Relaxed structures from a DFT study of a neutral Ge atom on In's site in clean InN(10-10)

They can include metastable forms and reference structures, such as a clean host or a free molecule. Learned potentials proposed many of the starting structures, and made any amorphous part.

A slab (GeH16In79N80, net moment 0.6 μB), relaxed in r2SCAN+rVV10 with the first 48 atoms held:
176
Lattice="14.1508 0 0 0 11.4112 0 0 0 27.5" pbc="T T F"
H 0 5.147 6
H 3.538 5.147 6
H 7.075 5.147 6
H 10.613 5.147 6
H 0 10.852 6
H 3.538 10.852 6
H 7.075 10.852 6
H 10.613 10.852 6
H 0 2.487 6.701
H 3.538 2.487 6.701
H 7.075 2.487 6.701
H 10.613 2.487 6.701
H 0 8.193 6.701
H 3.538 8.193 6.701
H 7.075 8.193 6.701
H 10.613 8.193 6.701
In 0 0 7.658
In 3.538 0 7.658
In 7.075 0 7.658
In 10.613 0 7.658
N 0 2.165 7.658
N 3.538 2.165 7.658
N 7.075 2.165 7.658
N 10.613 2.165 7.658
In 0 5.706 7.658
In 3.538 5.706 7.658
In 7.075 5.706 7.658
In 10.613 5.706 7.658
N 0 7.87 7.658
N 3.538 7.87 7.658
N 7.075 7.87 7.658
N 10.613 7.87 7.658
In 1.769 2.853 8.68
In 5.307 2.853 8.68
In 8.844 2.853 8.68
In 12.382 2.853 8.68
N 1.769 5.018 8.68
N 5.307 5.018 8.68
N 8.844 5.018 8.68
N 12.382 5.018 8.68
In 1.769 8.558 8.68
In 5.307 8.558 8.68
In 8.844 8.558 8.68
In 12.382 8.558 8.68
N 1.769 10.723 8.68
N 5.307 10.723 8.68
N 8.844 10.723 8.68
N 12.382 10.723 8.68
N 1.764 2.14 10.702
N 5.307 2.141 10.703
N 8.849 2.14 10.702
N 12.382 2.14 10.704
In 1.765 5.673 10.72
In 5.307 5.673 10.719
In 8.848 5.673 10.72
In 12.382 5.672 10.72
N 1.766 7.847 10.704
N 5.307 7.847 10.704
N 8.847 7.847 10.704
N 12.382 7.846 10.704
In 1.766 11.377 10.72
In 5.307 11.377 10.72
In 8.847 11.377 10.72
In 12.382 11.377 10.721
In 3.534 2.832 11.73
In 7.08 2.832 11.73
In 10.616 2.83 11.741
In 14.148 2.83 11.741
In -0.001 8.536 11.741
In 3.536 8.537 11.736
In 7.077 8.537 11.736
In 10.615 8.536 11.741
N 3.536 4.995 11.752
N 7.077 4.995 11.752
N 10.615 4.994 11.758
N 14.149 4.994 11.758
N 0 10.7 11.76
N 3.537 10.7 11.754
N 7.077 10.7 11.754
N 10.614 10.7 11.76
N 3.53 2.14 13.774
N 7.084 2.14 13.774
N 10.618 2.139 13.787
N 14.146 2.139 13.787
In 3.532 5.682 13.788
In 7.082 5.682 13.788
In 10.619 5.679 13.797
In 14.145 5.679 13.797
N 3.535 7.847 13.781
N 7.079 7.847 13.781
N 10.615 7.846 13.786
N 14.149 7.846 13.786
In 3.534 11.385 13.791
In 7.079 11.385 13.791
In 10.615 11.383 13.8
In 14.149 11.383 13.8
In 1.764 2.832 14.794
In 5.307 2.838 14.76
In 8.849 2.832 14.794
In 12.382 2.834 14.81
N 1.766 4.994 14.817
N 5.307 4.999 14.804
N 8.847 4.994 14.817
N 12.382 4.996 14.833
In 1.768 8.544 14.798
In 5.307 8.543 14.787
In 8.846 8.544 14.798
In 12.382 8.538 14.808
N 1.77 10.705 14.825
N 5.307 10.703 14.81
N 8.843 10.705 14.825
N 12.382 10.701 14.827
N 5.307 2.135 16.812
In 5.307 5.695 16.845
N 5.307 7.859 16.846
N 1.769 2.133 16.858
N 8.845 2.133 16.858
N 12.382 2.14 16.867
In 1.753 5.687 16.861
In 8.861 5.687 16.861
In 12.382 5.672 16.89
N 12.382 7.841 16.86
N 1.771 7.854 16.855
N 8.842 7.854 16.855
In 1.767 11.37 16.881
In 5.307 11.375 16.859
In 8.846 11.37 16.881
In 12.382 11.378 16.881
In 0.003 2.858 17.841
In 3.547 2.87 17.761
In 7.067 2.87 17.761
In 10.61 2.858 17.841
In -0.001 8.551 17.844
In 3.54 8.561 17.835
In 7.073 8.561 17.834
In 10.615 8.551 17.844
N 0.006 5.011 17.907
N 3.536 5.013 17.855
N 7.077 5.013 17.855
N 10.607 5.011 17.907
N 0 10.706 17.895
N 3.546 10.723 17.903
N 7.067 10.723 17.903
N 10.613 10.706 17.895
N 0.04 2.122 19.935
N 10.573 2.122 19.935
N 3.722 2.179 19.937
N 6.892 2.179 19.937
N 0.013 7.825 19.943
N 3.552 7.795 19.933
N 7.061 7.795 19.933
N 10.6 7.825 19.943
In 3.507 5.649 19.954
In 7.106 5.649 19.954
In 0.005 5.664 20.031
In 10.609 5.664 20.032
In 0.001 11.375 20.006
In 3.576 11.386 20.013
In 7.037 11.386 20.013
In 10.612 11.375 20.006
Ge 5.307 2.993 20.408
In 1.821 2.979 20.702
In 8.792 2.979 20.702
In 12.382 2.975 20.699
N 5.307 4.725 20.669
In 1.784 8.718 20.695
In 5.307 8.704 20.693
In 8.829 8.718 20.695
In 12.382 8.702 20.702
N 12.382 5.002 20.949
N 12.382 10.733 20.945
N 1.793 10.755 20.922
N 8.82 10.755 20.922
N 1.79 5.001 20.956
N 8.823 5.001 20.956
N 5.307 10.715 20.984

A slab (GeH16In79N80, net moment 0.6 μB), relaxed in r2SCAN+rVV10 with the first 48 atoms held:
176
Lattice="14.1508 0 0 0 11.4112 0 0 0 27.5" pbc="T T F"
H 0 5.147 6
H 3.538 5.147 6
H 7.075 5.147 6
H 10.613 5.147 6
H 0 10.852 6
H 3.538 10.852 6
H 7.075 10.852 6
H 10.613 10.852 6
H 0 2.487 6.701
H 3.538 2.487 6.701
H 7.075 2.487 6.701
H 10.613 2.487 6.701
H 0 8.193 6.701
H 3.538 8.193 6.701
H 7.075 8.193 6.701
H 10.613 8.193 6.701
In 0 0 7.658
In 3.538 0 7.658
In 7.075 0 7.658
In 10.613 0 7.658
N 0 2.165 7.658
N 3.538 2.165 7.658
N 7.075 2.165 7.658
N 10.613 2.165 7.658
In 0 5.706 7.658
In 3.538 5.706 7.658
In 7.075 5.706 7.658
In 10.613 5.706 7.658
N 0 7.87 7.658
N 3.538 7.87 7.658
N 7.075 7.87 7.658
N 10.613 7.87 7.658
In 1.769 2.853 8.68
In 5.307 2.853 8.68
In 8.844 2.853 8.68
In 12.382 2.853 8.68
N 1.769 5.018 8.68
N 5.307 5.018 8.68
N 8.844 5.018 8.68
N 12.382 5.018 8.68
In 1.769 8.558 8.68
In 5.307 8.558 8.68
In 8.844 8.558 8.68
In 12.382 8.558 8.68
N 1.769 10.723 8.68
N 5.307 10.723 8.68
N 8.844 10.723 8.68
N 12.382 10.723 8.68
N 1.768 2.14 10.702
N 5.308 2.14 10.702
N 8.845 2.139 10.701
N 12.382 2.139 10.701
In 1.767 5.672 10.72
In 5.308 5.672 10.72
In 8.845 5.672 10.72
In 12.382 5.672 10.72
N 1.768 7.847 10.703
N 5.308 7.847 10.703
N 8.844 7.846 10.703
N 12.382 7.846 10.703
In 1.768 11.378 10.72
In 5.308 11.378 10.72
In 8.843 11.376 10.721
In 12.383 11.376 10.721
In 3.538 2.833 11.732
In 7.078 2.83 11.735
In 10.613 2.831 11.735
In 14.149 2.83 11.735
In -0.001 8.536 11.738
In 3.538 8.537 11.734
In 7.077 8.536 11.738
In 10.613 8.535 11.739
N 0 4.994 11.758
N 3.538 4.995 11.754
N 7.076 4.994 11.758
N 10.613 4.994 11.757
N 0.002 10.7 11.763
N 3.538 10.7 11.756
N 7.073 10.7 11.763
N 10.613 10.698 11.754
N 3.538 2.144 13.777
N 7.079 2.137 13.778
N 10.613 2.137 13.776
N 14.148 2.137 13.778
In 3.538 5.68 13.791
In 7.079 5.68 13.797
In 10.613 5.677 13.797
In 14.147 5.68 13.797
N 3.538 7.846 13.777
N 7.077 7.847 13.784
N 10.613 7.844 13.783
N 14.149 7.847 13.784
In 0.002 11.382 13.803
In 3.538 11.391 13.79
In 7.074 11.382 13.803
In 10.613 11.383 13.791
In 1.764 2.841 14.78
In 5.311 2.841 14.78
In 8.848 2.833 14.793
In 12.378 2.833 14.793
N 1.769 5.002 14.82
N 5.306 5.002 14.82
N 8.845 4.995 14.824
N 12.382 4.995 14.824
In 1.77 8.537 14.789
In 5.306 8.537 14.79
In 8.847 8.538 14.8
In 12.379 8.538 14.8
N 1.782 10.701 14.833
N 5.294 10.701 14.833
N 8.846 10.7 14.821
N 12.38 10.7 14.821
N 1.755 2.138 16.831
N 5.321 2.138 16.831
N 8.848 2.137 16.844
N 12.378 2.137 16.844
N 1.781 7.855 16.849
N 5.294 7.855 16.849
In 1.775 5.675 16.874
In 5.3 5.675 16.874
In 8.851 5.67 16.879
In 12.375 5.67 16.879
N 8.85 7.84 16.854
N 12.376 7.84 16.854
In 1.754 11.389 16.872
In 5.322 11.389 16.872
In 8.856 11.379 16.872
In 12.371 11.379 16.872
In 3.538 2.83 17.779
In 10.613 2.842 17.839
In 7.085 2.873 17.811
In 14.141 2.873 17.811
In 7.079 8.534 17.826
In 14.147 8.533 17.826
In 3.537 8.567 17.826
In 10.613 8.56 17.84
N 0.004 5.026 17.896
N 3.538 4.977 17.889
N 7.071 5.026 17.895
N 10.613 4.998 17.902
N 7.079 10.687 17.863
N 10.613 10.715 17.913
N 14.147 10.686 17.863
N 3.538 10.776 17.988
N 3.538 1.884 19.834
Ge 3.538 11.379 19.826
N 7.095 2.115 19.888
N 10.613 2.117 19.936
N 14.132 2.115 19.888
N 0.041 7.836 19.949
N 3.537 7.795 19.903
N 7.035 7.836 19.949
N 10.613 7.835 19.934
In 0.017 11.39 19.937
In 7.058 11.39 19.937
In 3.538 5.635 20.007
In 0.031 5.655 20.028
In 7.044 5.655 20.027
In 10.613 5.675 20.016
In 10.613 11.373 20.037
In 1.798 2.884 20.634
In 5.278 2.884 20.634
In 1.81 8.756 20.628
In 5.265 8.756 20.626
N 1.978 10.821 20.64
N 5.098 10.821 20.64
In 8.843 3.008 20.694
In 12.384 3.008 20.694
In 8.833 8.692 20.701
In 12.393 8.692 20.701
N 1.793 4.902 20.911
N 5.283 4.902 20.911
N 8.833 5.036 20.946
N 12.393 5.036 20.946
N 8.793 10.726 20.933
N 12.433 10.726 20.933

A slab (GeH16In79N80, net moment 0.4 μB), relaxed in r2SCAN+rVV10 with the first 48 atoms held:
176
Lattice="14.1508 0 0 0 11.4112 0 0 0 27.5" pbc="T T F"
H 0 5.147 6
H 3.538 5.147 6
H 7.075 5.147 6
H 10.613 5.147 6
H 0 10.852 6
H 3.538 10.852 6
H 7.075 10.852 6
H 10.613 10.852 6
H 0 2.487 6.701
H 3.538 2.487 6.701
H 7.075 2.487 6.701
H 10.613 2.487 6.701
H 0 8.193 6.701
H 3.538 8.193 6.701
H 7.075 8.193 6.701
H 10.613 8.193 6.701
In 0 0 7.658
In 3.538 0 7.658
In 7.075 0 7.658
In 10.613 0 7.658
N 0 2.165 7.658
N 3.538 2.165 7.658
N 7.075 2.165 7.658
N 10.613 2.165 7.658
In 0 5.706 7.658
In 3.538 5.706 7.658
In 7.075 5.706 7.658
In 10.613 5.706 7.658
N 0 7.87 7.658
N 3.538 7.87 7.658
N 7.075 7.87 7.658
N 10.613 7.87 7.658
In 1.769 2.853 8.68
In 5.307 2.853 8.68
In 8.844 2.853 8.68
In 12.382 2.853 8.68
N 1.769 5.018 8.68
N 5.307 5.018 8.68
N 8.844 5.018 8.68
N 12.382 5.018 8.68
In 1.769 8.558 8.68
In 5.307 8.558 8.68
In 8.844 8.558 8.68
In 12.382 8.558 8.68
N 1.769 10.723 8.68
N 5.307 10.723 8.68
N 8.844 10.723 8.68
N 12.382 10.723 8.68
N 1.767 2.141 10.704
N 5.308 2.141 10.704
N 8.839 2.143 10.709
N 12.388 2.143 10.709
In 1.766 5.672 10.718
In 5.309 5.672 10.718
In 8.844 5.671 10.721
In 12.382 5.671 10.721
N 1.767 7.846 10.702
N 5.308 7.846 10.702
N 8.843 7.846 10.703
N 12.383 7.846 10.703
In 1.768 11.379 10.718
In 5.308 11.379 10.718
In 8.844 11.378 10.72
In 12.382 11.378 10.72
In 0.005 2.83 11.75
In 3.538 2.834 11.727
In 7.07 2.83 11.75
In 10.613 2.832 11.737
In 0 8.539 11.737
In 3.538 8.537 11.731
In 7.076 8.539 11.737
In 10.613 8.536 11.736
N 3.538 10.698 11.748
N 0.001 4.992 11.758
N 3.538 4.996 11.751
N 7.075 4.992 11.758
N 10.613 4.994 11.755
N 0.001 10.703 11.756
N 7.074 10.703 11.756
N 10.613 10.7 11.752
N 0.024 2.14 13.809
N 3.538 2.128 13.766
N 7.052 2.14 13.809
N 10.613 2.14 13.782
In -0.001 5.683 13.794
In 3.538 5.694 13.782
In 7.076 5.683 13.794
In 10.613 5.679 13.795
N 0.004 7.85 13.781
N 7.071 7.85 13.781
N 10.613 7.844 13.779
N 3.538 7.858 13.778
In -0.001 11.381 13.796
In 3.538 11.374 13.784
In 7.076 11.381 13.796
In 10.613 11.383 13.791
In 1.801 2.843 14.795
In 5.274 2.843 14.795
In 8.842 2.839 14.791
In 12.384 2.839 14.791
N 1.775 4.994 14.806
N 5.301 4.994 14.806
N 8.842 4.998 14.817
N 12.384 4.998 14.817
In 1.769 8.539 14.802
In 5.306 8.539 14.802
In 8.845 8.537 14.795
In 12.381 8.537 14.795
N 1.771 10.712 14.825
N 5.305 10.712 14.825
N 8.845 10.699 14.811
N 12.381 10.699 14.811
N 8.814 2.135 16.839
N 12.412 2.135 16.839
N 1.78 7.791 16.841
N 5.296 7.791 16.841
N 8.838 7.844 16.847
N 12.388 7.844 16.847
N 1.965 2.216 16.922
N 5.111 2.216 16.922
In 1.775 5.626 16.863
In 5.301 5.626 16.863
In 8.843 5.672 16.873
In 12.383 5.672 16.873
In 1.794 11.403 16.868
In 5.282 11.403 16.868
In 8.842 11.372 16.864
In 12.385 11.372 16.864
In 10.613 2.839 17.814
In 0.032 2.85 17.812
Ge 3.538 2.861 17.772
In 7.043 2.85 17.812
N 3.538 4.752 17.838
In 3.538 8.535 17.805
In 0.016 8.55 17.816
In 7.06 8.55 17.816
In 10.613 8.555 17.824
N 3.538 10.672 17.842
N 0.008 4.996 17.883
N 7.067 4.996 17.883
N 10.613 4.994 17.879
N 0.023 10.718 17.857
N 7.052 10.718 17.857
N 10.613 10.713 17.878
N 3.538 2.187 19.572
In 3.538 0 19.904
N 7.079 2.108 19.878
N 10.613 2.118 19.902
N 14.147 2.108 19.878
N 0.018 7.836 19.912
N 3.538 7.799 19.885
N 7.057 7.836 19.912
N 10.613 7.821 19.91
In 3.538 5.647 19.992
In 0.003 5.68 20.007
In 7.072 5.68 20.007
In 10.613 5.667 20
In 7.083 11.37 19.984
In 10.613 11.375 20.001
In 14.143 11.37 19.984
In 1.779 2.984 20.573
In 5.297 2.984 20.573
In 8.842 2.998 20.669
In 12.385 2.998 20.669
In 1.788 8.732 20.664
In 5.287 8.732 20.664
In 8.843 8.694 20.681
In 12.384 8.694 20.681
N 1.779 4.991 20.911
N 5.296 4.991 20.911
N 8.839 5.022 20.933
N 12.387 5.022 20.933
N 8.841 10.721 20.928
N 12.385 10.721 20.928
N 1.796 10.769 20.887
N 5.28 10.769 20.887

A slab (GeH16In79N80), relaxed in r2SCAN+rVV10 with the first 48 atoms held:
176
Lattice="14.1508 0 0 0 11.4112 0 0 0 27.5" pbc="T T F"
H 0 5.147 6
H 3.538 5.147 6
H 7.075 5.147 6
H 10.613 5.147 6
H 0 10.852 6
H 3.538 10.852 6
H 7.075 10.852 6
H 10.613 10.852 6
H 0 2.487 6.701
H 3.538 2.487 6.701
H 7.075 2.487 6.701
H 10.613 2.487 6.701
H 0 8.193 6.701
H 3.538 8.193 6.701
H 7.075 8.193 6.701
H 10.613 8.193 6.701
In 0 0 7.658
In 3.538 0 7.658
In 7.075 0 7.658
In 10.613 0 7.658
N 0 2.165 7.658
N 3.538 2.165 7.658
N 7.075 2.165 7.658
N 10.613 2.165 7.658
In 0 5.706 7.658
In 3.538 5.706 7.658
In 7.075 5.706 7.658
In 10.613 5.706 7.658
N 0 7.87 7.658
N 3.538 7.87 7.658
N 7.075 7.87 7.658
N 10.613 7.87 7.658
In 1.769 2.853 8.68
In 5.307 2.853 8.68
In 8.844 2.853 8.68
In 12.382 2.853 8.68
N 1.769 5.018 8.68
N 5.307 5.018 8.68
N 8.844 5.018 8.68
N 12.382 5.018 8.68
In 1.769 8.558 8.68
In 5.307 8.558 8.68
In 8.844 8.558 8.68
In 12.382 8.558 8.68
N 1.769 10.723 8.68
N 5.307 10.723 8.68
N 8.844 10.723 8.68
N 12.382 10.723 8.68
N 1.774 2.136 10.702
N 5.307 2.142 10.703
N 8.839 2.136 10.702
N 12.382 2.138 10.7
In 1.77 5.673 10.72
In 5.307 5.672 10.718
In 8.843 5.673 10.72
In 12.382 5.67 10.719
N 1.774 7.848 10.703
N 5.307 7.846 10.7
N 8.839 7.848 10.703
N 12.382 7.845 10.701
In 1.78 11.374 10.727
In 5.307 11.381 10.721
In 8.833 11.374 10.727
In 12.382 11.377 10.719
In 0.001 2.828 11.731
In 3.538 2.833 11.734
In 7.075 2.833 11.734
In 10.612 2.828 11.731
N 0.002 4.991 11.749
N 10.611 4.991 11.749
In 0 8.536 11.732
In 3.542 8.534 11.737
In 7.071 8.534 11.737
In 10.613 8.536 11.732
N 0.005 10.699 11.749
N 10.608 10.699 11.749
N 3.539 4.997 11.757
N 7.074 4.997 11.757
N 3.556 10.7 11.788
N 7.057 10.7 11.789
N 0.003 2.137 13.773
N 3.535 2.133 13.776
N 7.078 2.133 13.776
N 10.61 2.137 13.773
In -0.001 5.674 13.788
In 3.549 5.677 13.796
In 7.065 5.677 13.796
In 10.615 5.674 13.788
N 0.001 7.84 13.771
N 10.612 7.84 13.771
N 3.558 7.855 13.784
N 7.056 7.855 13.784
In 0.002 11.383 13.787
In 3.538 11.389 13.824
In 7.075 11.389 13.824
In 10.611 11.383 13.788
In 1.765 2.844 14.785
In 5.307 2.79 14.789
In 8.848 2.844 14.785
In 12.382 2.829 14.786
N 5.307 4.946 14.817
N 1.774 5.005 14.81
N 8.839 5.005 14.81
N 12.382 4.99 14.807
In 1.767 8.524 14.785
In 8.846 8.524 14.785
In 12.382 8.537 14.783
In 5.307 8.561 14.812
N 1.772 10.685 14.804
N 8.841 10.685 14.804
N 12.382 10.697 14.799
N 5.307 10.775 15.014
N 5.307 1.891 16.818
N 1.774 2.125 16.827
N 8.839 2.125 16.827
N 12.382 2.13 16.834
N 5.307 7.811 16.82
N 12.382 7.841 16.83
N 1.794 7.852 16.843
N 8.819 7.852 16.844
In 1.805 11.378 16.841
Ge 5.307 11.385 16.826
In 8.808 11.378 16.841
In 1.784 5.668 16.87
In 5.307 5.656 16.857
In 8.829 5.668 16.87
In 12.382 5.669 16.862
In 12.382 11.372 16.853
N 3.748 10.786 17.72
N 6.865 10.787 17.72
In 0.002 2.848 17.809
In 3.555 2.788 17.801
In 7.059 2.788 17.801
In 10.611 2.848 17.809
In 0.004 8.547 17.808
In 10.61 8.547 17.808
In 3.573 8.584 17.785
In 7.041 8.584 17.785
N 0.031 10.705 17.842
N 10.582 10.705 17.842
N 3.555 4.939 17.853
N 7.058 4.939 17.853
N 0.007 5.003 17.867
N 10.607 5.003 17.867
N 3.548 7.825 19.849
N 7.065 7.825 19.849
N 0.004 2.12 19.894
N 3.556 2.118 19.892
N 7.058 2.119 19.892
N 10.61 2.12 19.894
N 10.619 7.816 19.894
N 14.145 7.817 19.894
In 3.59 11.384 19.947
In 7.024 11.384 19.949
In 3.54 5.664 19.962
In 7.074 5.664 19.962
In 10.617 5.662 19.992
In 14.148 5.662 19.993
In 0 11.381 19.959
In 10.613 11.381 19.959
In 1.775 8.681 20.633
In 8.839 8.68 20.633
In 1.776 2.994 20.658
In 5.307 3.024 20.681
In 8.838 2.994 20.658
In 12.382 2.989 20.673
In 5.307 8.67 20.675
In 12.382 8.7 20.668
N 1.805 10.713 20.793
N 8.809 10.712 20.793
N 1.779 5.02 20.909
N 8.835 5.021 20.909
N 12.382 5.013 20.931
N 5.307 5.05 20.926
N 5.306 10.697 20.925
N 12.382 10.731 20.894

A slab (GeH16In79N80), relaxed in r2SCAN+rVV10 with the first 48 atoms held:
176
Lattice="14.1508 0 0 0 11.4112 0 0 0 27.5" pbc="T T F"
H 0 5.147 6
H 3.538 5.147 6
H 7.075 5.147 6
H 10.613 5.147 6
H 0 10.852 6
H 3.538 10.852 6
H 7.075 10.852 6
H 10.613 10.852 6
H 0 2.487 6.701
H 3.538 2.487 6.701
H 7.075 2.487 6.701
H 10.613 2.487 6.701
H 0 8.193 6.701
H 3.538 8.193 6.701
H 7.075 8.193 6.701
H 10.613 8.193 6.701
In 0 0 7.658
In 3.538 0 7.658
In 7.075 0 7.658
In 10.613 0 7.658
N 0 2.165 7.658
N 3.538 2.165 7.658
N 7.075 2.165 7.658
N 10.613 2.165 7.658
In 0 5.706 7.658
In 3.538 5.706 7.658
In 7.075 5.706 7.658
In 10.613 5.706 7.658
N 0 7.87 7.658
N 3.538 7.87 7.658
N 7.075 7.87 7.658
N 10.613 7.87 7.658
In 1.769 2.853 8.68
In 5.307 2.853 8.68
In 8.844 2.853 8.68
In 12.382 2.853 8.68
N 1.769 5.018 8.68
N 5.307 5.018 8.68
N 8.844 5.018 8.68
N 12.382 5.018 8.68
In 1.769 8.558 8.68
In 5.307 8.558 8.68
In 8.844 8.558 8.68
In 12.382 8.558 8.68
N 1.769 10.723 8.68
N 5.307 10.723 8.68
N 8.844 10.723 8.68
N 12.382 10.723 8.68
N 1.767 2.126 10.697
N 5.308 2.127 10.697
N 8.842 2.137 10.698
N 12.385 2.137 10.698
In 1.781 5.669 10.721
In 5.295 5.669 10.721
In 8.846 5.668 10.719
In 12.38 5.668 10.719
N 8.844 7.841 10.697
N 12.383 7.841 10.697
N 1.79 7.857 10.705
N 5.285 7.857 10.705
In 1.768 11.375 10.733
In 5.307 11.375 10.733
In 8.845 11.376 10.718
In 12.381 11.376 10.718
In 3.538 2.777 11.733
In 7.078 2.839 11.726
In 10.613 2.826 11.733
In 14.149 2.839 11.726
N 0.007 5.001 11.744
N 7.068 5.001 11.744
N 10.613 4.987 11.747
In -0.001 8.52 11.728
In 7.077 8.52 11.728
In 10.613 8.533 11.731
N 0.007 10.681 11.734
N 7.069 10.681 11.734
N 10.613 10.694 11.744
N 3.538 4.936 11.752
In 3.538 8.558 11.756
N 3.538 10.773 11.948
N 3.538 1.887 13.752
N 0.007 2.124 13.756
N 7.068 2.124 13.756
N 10.613 2.126 13.768
In 0.015 5.671 13.792
In 3.538 5.657 13.779
In 7.061 5.671 13.792
In 10.613 5.673 13.788
N 3.538 7.808 13.753
N 10.613 7.842 13.767
N 0.026 7.85 13.774
N 7.049 7.85 13.774
In 0.039 11.381 13.757
Ge 3.538 11.387 13.756
In 7.037 11.381 13.757
In 10.613 11.372 13.787
N 1.978 10.771 14.656
N 5.097 10.771 14.656
In 1.781 2.776 14.77
In 5.295 2.776 14.77
In 8.841 2.825 14.777
In 12.385 2.825 14.777
N 1.786 4.934 14.784
N 5.29 4.934 14.784
N 8.836 4.988 14.792
N 12.39 4.988 14.792
In 8.838 8.527 14.78
In 12.389 8.527 14.78
In 1.803 8.557 14.758
In 5.273 8.557 14.758
N 8.804 10.693 14.774
N 12.422 10.693 14.774
N 1.781 2.118 16.812
N 5.295 2.118 16.812
N 8.84 2.124 16.816
N 12.387 2.124 16.816
In 1.773 5.659 16.837
In 5.302 5.659 16.837
N 1.777 7.839 16.786
N 5.299 7.84 16.786
N 8.843 7.827 16.818
N 12.384 7.827 16.818
In 1.81 11.372 16.813
In 5.265 11.372 16.813
In 8.837 11.369 16.838
In 12.39 11.369 16.838
In 8.844 5.658 16.856
In 12.383 5.658 16.856
In 0.007 2.838 17.795
In 3.538 2.849 17.81
In 7.069 2.838 17.795
In 10.613 2.834 17.799
N 0.01 4.992 17.849
N 7.065 4.992 17.849
In 0.008 8.534 17.79
In 3.538 8.525 17.808
In 7.068 8.534 17.79
In 10.613 8.537 17.799
N 0.036 10.691 17.792
N 3.538 10.678 17.846
N 7.04 10.692 17.792
N 10.613 10.693 17.826
N 3.538 5.002 17.857
N 10.613 4.987 17.857
N 0.006 2.102 19.871
N 3.538 2.104 19.882
N 7.07 2.102 19.871
N 10.613 2.102 19.879
N 0.008 7.807 19.872
N 3.538 7.806 19.887
N 7.068 7.807 19.872
N 10.613 7.804 19.882
In 0.014 11.36 19.937
In 7.062 11.36 19.938
In 10.613 5.649 19.983
In 0.004 5.652 19.978
In 3.538 5.652 19.99
In 7.071 5.652 19.978
In 3.538 11.362 19.972
In 10.613 11.361 19.953
In 8.841 8.68 20.643
In 12.386 8.681 20.643
In 1.768 2.976 20.664
In 5.308 2.976 20.664
In 8.841 2.973 20.651
In 12.385 2.973 20.651
In 1.769 8.686 20.66
In 5.307 8.686 20.66
N 1.769 5 20.917
N 5.307 5 20.917
N 8.84 4.998 20.905
N 12.386 4.998 20.905
N 1.768 10.712 20.895
N 5.308 10.712 20.895
N 8.834 10.709 20.857
N 12.393 10.709 20.857
